IrMoO5 (Pmma) by rMS-RPBEl (remark: doubtful: it includes the strain energy of another functional's geometry) -> formation enthalpy -1.03 eV/atom
LiIBr2 (P6_3/mmc) by PBEsol -> formation enthalpy -0.96 eV/atom
YSc4BN6 (P2/m) by PBEsol -> formation enthalpy -1.33 eV/atom
CrWB4 (P6/mmm) by MS-PBEl (remark: doubtful) -> formation enthalpy -0.18 eV/atom
TaRh (P21/m) by RPA@r²SCAN -> formation enthalpy -0.47 eV/atom
Fe3Co3Ni4 (P3m1) by r²SCAN+rVV10 (remark: doubtful: it includes the strain energy of another functional's geometry) -> formation enthalpy 0.02 eV/atom
MnPdPtO6 (P-31m) by rev-vdW-DF2 (remark: not the ground state) -> formation enthalpy -0.94 eV/atom
AgAl2S4 (P-42m) by r2SCAN -> formation enthalpy -0.88 eV/atom
NbVNi6 (P-6m2) by PBEsol -> formation enthalpy -0.27 eV/atom
HgTe (mercuric telluride) (P6_422) by PBEsol -> formation enthalpy -0.08 eV/atom; vs lab value: HgTe (F-43m): formation enthalpy = -7.6 kcal/mol (298 K)
ScPt5As (P4/mmm) by LAK (remark: doubtful: it includes the strain energy of another functional's geometry) -> formation enthalpy -0.81 eV/atom
Ce6IrO12 (R-3) by PBEsol -> formation enthalpy -3.10 eV/atom